Computed values

At the PBEsol on r²SCAN geometries level, Rh on W's site in amorphous W64B20N16 (mean over sites) (remark: not checked against measurements; a learned potential made the glass) shows a substitution energy (against bulk Rh and bulk W) of -0.19 eV. At the r²SCAN on r²SCAN+rVV10 geometries level, a Ti atom (in Cl3Ti; bonded to 3 Cl, and to 2 O of the surface) of reacted TiCl4 (split into Cl3Ti (on Hf and O) and Cl (on Hf)) on clean monoclinic HfO2(001) slab (surface coverage 0.95 nm⁻²) (remark: the surface is metastable, as it has a lower form; other products may be lower; less sure, as electrons probably drifted into a level that the hole pulls down) shows a Bader charge of Ti (with the core hole, counting its charge) of 1.85 e and an adsorbate's gain of Bader electrons with the core hole (which overstates the charge transfer) of 0.66. According to DFT (PBEsol), Ta in Im-3m, No. 229 (pure shear stress on the (110) plane in the [1-11] direction) (remark: the same calculation in r2SCAN missed its lab check) has an ideal shear strength (first peak of the true stress) of 8.10 GPa. At the r²SCAN+rVV10 level, an O atom (in MoO2; bonded to Mo; accepting an H bond from O; one of 2 alike) of the adsorbed product of the step O-H* + O-MoO2Cl* → (O)2MoO2* + HCl (earlier: MoO2Cl2 binds at O-H and loses Cl as HCl) on amorphous InGaZnO4 bearing 6.9 OH groups per square nanometer (surface coverage 0.86 nm⁻²) (remark: one small patch, and a learned potential made the glass; the surface is metastable, as it has a lower form; the product may have lower forms) shows a bond length O-Mo of 1.73 Å, a hydrogen-bond length from H to its acceptor (accepted from O) of 1.92 Å and a height above the adsorbate-free surface's top heavy atom of -0.9 Å.